First-principles data

## Pt3PdGe4 in Pm, No. 6, -2% uniaxial strain along [010]
PBE results
mean density of states in a window of roughly ±0.2 eV centred on EF: 0.271 states/eV per atom
strain energy Es: 2.344 meV atom⁻¹
axial stress under uniaxial loading (tensile positive): -2.041 GPa

## B2 YZn in Pm-3m
BLYP results
mean density of states in a window of roughly ±0.2 eV centred on EF: 1.173 states/eV per atom
mean Fermi speed: 2.968 10⁵ m/s

## B2 nickel monoaluminide in Pm-3m, No. 221, -2.4% uniaxial strain along [001]
PBEsol results
mean density of states in a window of roughly ±0.2 eV centred on EF: 0.412 states/eV per atom
mean Fermi speed: 7.376 10⁵ m/s
axial stress under uniaxial loading (tensile positive): -2.663 GPa

## PrMn3C2 in P6/mmm, No. 191
PBE results
remark: doubtful
mean density of states in a window of roughly ±0.2 eV centred on EF: 0.953 states/eV per atom
DOS spin polarization near EF: -69.06 %
maximum spin magnetic moment on a single atom: 1.743 μ_B

## dihafnium nitride in P4_2/mnm, No. 136, at 8 GPa
r2SCAN results
mean density of states in a window of roughly ±0.2 eV centred on EF: 0.385 states/eV per atom

## TiCrCo4 in F-43m, No. 216, -1.5% biaxial strain in the (001) plane
PBEsol results
mean density of states in a window of roughly ±0.2 eV centred on EF: 1.512 states/eV per atom
DOS spin polarization near EF: -10.84 %
maximum spin magnetic moment on a single atom: 2.526 μ_B

## SrPb in Cmcm, No. 63
PBEsol results
mean density of states in a window of roughly ±0.2 eV centred on EF: 0.446 states/eV per atom
mean Fermi speed: 4.469 10⁵ m/s

## CsScBr2Cl in P4/mmm, +0.75% biaxial strain in the (110) plane
r2SCAN results
mean density of states in a window of roughly ±0.2 eV centred on EF: 0.536 states/eV per atom

## PdFe in P4/mmm, on the lattice of NiFe
RPBE results
mean density of states in a window of roughly ±0.2 eV centred on EF: 0.509 states/eV per atom
mean Fermi speed: 5.646 10⁵ m/s
DOS spin polarization near EF: -51.93 %
maximum spin magnetic moment on a single atom: 2.754 μ_B
observed: unstrained PdFe (disordered fcc, Fm-3m): ordered moment 2.85 μB (for Fe, atomically disordered, neutron diffraction)

## FeNi in Pm-3m, No. 221, on the lattice of FePd
SCAN results
mean density of states in a window of roughly ±0.2 eV centred on EF: 1.590 states/eV per atom
mean Fermi speed: 2.557 10⁵ m/s
DOS spin polarization near EF: -81.29 %
maximum spin magnetic moment on a single atom: 3.311 μ_B
observed: unstrained Fe0.5Ni0.5 (alloy, Fm-3m): ordered moment 2.6 μB (for Fe, neutron diffraction and magnetometry)

## CaAuNiP2 in I-4m2, No. 119
BLYP results
mean density of states in a window of roughly ±0.2 eV centred on EF: 0.344 states/eV per atom

## Hf3Zr2CN4 in R3m, No. 160, +2% biaxial strain in the (10-10) plane, other dimensions held
PBEsol results
mean density of states in a window of roughly ±0.2 eV centred on EF: 0.316 states/eV per atom
strain energy Es: 17.64 meV atom⁻¹
avg. in-plane stress (+ = tension): 11.75 GPa